DFT results

| crystal | symmetry | system | method | remark | result |
|---|---|---|---|---|---|
| the aqueous cleavage of the Si-Si bond of SiH(SiH3)2-SiH3 (a cluster model of silicon) by OH⁻ | - | 2 further explicit waters, etchant at 1 mol/L, associative path | ωB97M-V/SMD//B3LYP-D4 | this method missed its lab check | gas-phase electronic energy component of the Gibbs free energy of activation at 25 °C -110.6 kJ/mol; continuum solvation term of the activation Gibbs energy ΔG‡ at 25 °C 109.4 kJ/mol; zero-point correction to the Gibbs free energy barrier at 25 °C 4.4 kJ/mol; thermal enthalpy correction to ΔG‡ (excluding ZPE) at 25 °C 3.0 kJ/mol; entropy term (-TΔS) of the free energy barrier at 25 °C 41.5 kJ/mol |
| reaction Ti(CH3CH(CH3)O)3* → Ti(CH3CH(CH3)O)2* + CH3CH(CH3)O* on Si/Ti-terminated C54-TiSi2(131) (axes a < b < c) | - | - | rev-vdW-DF2 | this method missed its lab check; the barrier may be too low, as DFT didn't follow the whole path | E_TS − E_IS, with the adsorbed reactant as initial state 1.35 eV |
| clean Mo(110) | - | band of the antisymmetric N-C stretch of CH3 bonded to N (mixed with the rock of CH3 bonded to N; one mode per cell) at the reacting site before the step NMe2* → MeN=CH2* + H* (earlier: NMe2 is adsorbed alone), 1.1 nm² cell | rev-vdW-DF2 | such values missed their lab check in r2SCAN+rVV10 | ν̃_harm 1078 cm-1 |
| an O vacancy with added N near the interface of amorphous Al2O3 on amorphous InGaZnO4 | - | 6.6 Å into the amorphous InGaZnO4 from interface 2 | r2SCAN | one site in one model; the glass itself may hold the carrier; the defect moves or rebonds away from this site; includes a wider rearrangement of the stack; an unsure charge correction; the same calculation in HSE06 missed its lab check | (+5/-1) charge transition level above the VBM of amorphous InGaZnO4 1.07 eV |
| the reaction CH* → C* + H* on Si-terminated tetragonal WSi2(112) precovered with 4.8 F per nm² | - | 1.24 nm² cell | optB88-vdW//rev-vdW-DF2 | the same calculation in rev-vdW-DF2 missed its lab check on clean surfaces' barriers; the surface itself rearranges | E_TS − E_IS, with the adsorbed reactant as initial state 1.82 eV; reverse activation energy relative to the separately adsorbed products 0.67 eV; transition-state destabilization relative to the clean surface, both energies referenced to the gas (positive = less stable) -0.08 eV |
| amorphous HfO2 between Ti3AlC(001) electrodes | - | O atom (bonded to 3 Hf at 2.03 to 2.27 Å and 1 La at 2.28 Å; bonded to the added La; 3.4 Å into the amorphous HfO2 from the electrode's outer plane) at La on Hf's site (2.7 Å into the amorphous HfO2 from the electrode's outer plane) in a stack | LAK ΔSCF on r2SCAN geometries | atoms' shifts narrowly missed their lab check; one small model of the interface; the stack's own moments are left out; the shift's zero is unsure by a few tenths of an eV | O 1s XPS peak shift toward higher binding energy relative to the mean line of defect-free a-HfO2 at 3–5.5 Å from the metal -0.31 eV |
| added Sb atom in a-Ti47N33O20 | - | relaxed from the largest voids, mean over sites | r2SCAN | a learned potential made the glass | q_Bader(Sb) at the energy minimum -1.08 e; QTAIM atomic volume of Sb at the equilibrium position 31.3 Å3; Sb magmom, relaxed site 0 Bohr magnetons; nearest-neighbour distance from Sb at its equilibrium position 2.63 angstrom |
| (-111)-oriented monoclinic HfO2 after surface hydroxylation (2.3 × 10¹⁴ terminal and 2.3 × 10¹⁴ bridging OH groups/cm²) | - | C atom (bonded to 3 H and B, and to Hf of the surface) of intact adsorbed BMe3, coverage 0.76 per nm² | r2SCAN ΔSCF on r2SCAN+rVV10 geometries | not checked against measurements | core-level C 1s binding-energy shift (relative to C bonded to 3 H and B in gaseous BMe3) -1.75 eV; initial-state part of the C 1s shift (relative to C bonded to 3 H and B in gaseous BMe3) -0.19 eV; final-state (screening) part of the C 1s shift (relative to C bonded to 3 H and B in gaseous BMe3) -1.56 eV |
| In-Ga-Zn oxide (amorphous, 10:1:1 metal atomic ratio) | - | O atom (bonded to 3 In; 3.05 Å from the defect) at interstitial H (charge +1; as a hydroxyl; nearest metals In at 2.8 Å, In at 2.9 Å, In at 2.9 Å, In at 3.0 Å and In at 3.0 Å) | r2SCAN | such values missed their lab check; a learned potential made the glass; includes a lasting rearrangement of the glass | C_Q(¹⁷O) 5.05 MHz; electric field gradient asymmetry parameter 0.39 |
| 2D SnSiSSe sheet with the SnS prototype structure, Si and S on the upper face and Sn and Se on the lower face | - | in a form with no polar shift, on the polar form's lattice | r2SCAN+rVV10 | not checked against measurements; the gap closes away from the polar form, so it's sensitive to the k-mesh | energy referenced to the polar state 1104.74 meV per 4-atom cell |
| CH3CHCH2/RuAl(110) with mixed Al/Ru termination | - | - | RPBE//rev-vdW-DF2 | the same calculation in rev-vdW-DF2 missed its lab check | E_ad (negative = bound) -0.47 eV; reaction energy of formation from gaseous CH4 and gaseous H2 2.57 eV |
| cristobalite-like GeSe2 | I-42d, no. 122 | Ag_Ge defect | HSE06 | this charge state isn't settled | nearest-neighbour Ag–Se distance, charge state 0 2.49 angstrom; Ag off-site displacement, q = 0 1.87 angstrom; nearest-neighbour Ag–Se distance, charge state -1 2.49 angstrom; Ag off-site displacement, q = -1 1.72 angstrom; nearest-neighbour Ag–Se distance, charge state -2 2.56 angstrom; Ag off-site displacement, q = -2 0.03 angstrom |
| ordered Hf0.5Zr0.5O2 | P21, no. 4 | Pd_i defect, an ordered alloy | DD-RSH-CAM | a lower state may be missing; less sure for a partly filled d or f shell; the guest may have taken a host atom's site; this method missed its lab check | E(0/2-) - E_VBM 5.16 eV; E_CBM - E(0/2-) 1.56 eV |
| H-terminated Ge(111) (one H per surface Ge atom) | - | recoil ejection of Ge from the surface, kick along the outward normal to the Ge atom, which has 4 Ge-Ge bonds to the surface and lies 2.34 Å below the highest atom, 1.25 nm² cell at 0 K, one trajectory after a recoil of 11.12 eV | r2SCAN molecular dynamics | - | E_kin,⊥ of the Ge atom at 9.72 fs 10.08 eV; E_kin,⊥ of the Ge atom at 20.49 fs 8.74 eV; E_kin,⊥ of the Ge atom at 29.98 fs 8.17 eV; E_kin,⊥ of the Ge atom at 41.74 fs 7.57 eV; E_kin,⊥ of the Ge atom at 54.09 fs 6.55 eV; E_kin,⊥ of the Ge atom at 65.04 fs 5.31 eV |
| non-crystalline HfO2 layer over a non-crystalline Al2O3 underlayer | - | O atom (bonded to 2 Al at 1.78 to 1.79 Å and 1 Hf at 2.04 Å; 3.3 Å from the defect's centre; 1.0 Å into the amorphous Al2O3 from the interface) at interstitial H (charge +1; 0.6 Å into the amorphous HfO2 from the interface) in a stack | r2SCAN ΔSCF on HSE06 geometries | atoms' shifts narrowly missed their lab check; one small model of the interface; includes a wider rearrangement of the stack | ΔBE(O 1s) vs. the interior mean of defect-free amorphous Al2O3 0.79 eV |
| amorphous GaZnO_x (Ga/Zn = 5/1) | - | O atom (neighbours Ga at 1.84 Å (which has 4 O), Ga at 1.87 Å (4 O), Ga at 1.93 Å (5 O)), defect-free, quenched sample 2, 1 eV broadening, energy scale calibrated to ZnO's measured peak | r2SCAN with half a core hole | not checked against measurements; a learned potential made the glass | O K-edge XANES peak height (absolute cross section, peak 1 of 3) 1.21 Mb; cross section at the 2nd of 3 maxima in the O K-edge NEXAFS 1.01 Mb; O K-edge XANES peak cross-section (peak 3 of 3) 0.53 Mb |